ωB97M-V/SMD//B3LYP-D4 with no outer waters gives aqueous [Ni(C2H4NO2)(OH)(H2O)3] (octahedral, triplet, ligand bound by 1 amine N and 1 carboxyl O; ligand, in any protonation state: glycinate) a Wiberg bond order of the Ni–O(carboxyl) bond of 0.18, a Wiberg bond order between nickel and the ligand's amine nitrogen of 0.23, a Ni–hydroxido Wiberg BO of 0.25, a lowest Ni–OH2 Wiberg bond index of 0.12 and a highest Wiberg bond index (WBI) between Ni and a coordinated water molecule of 0.14. ωB97M-V/SMD//B3LYP-D4 with no outer waters predicts that the water-solvated [Ni(C₈H₄O₄)(H₂O)₅] complex (octahedral, triplet, ligand bound by 1 carboxyl O; ligand, in any protonation state: phthalate) has a Wiberg bond order of the Ni–O(carboxyl) bond of 0.20, a lowest Ni–OH2 Wiberg bond index of 0.15 and a highest Wiberg bond index (WBI) between Ni and a coordinated water molecule of 0.17.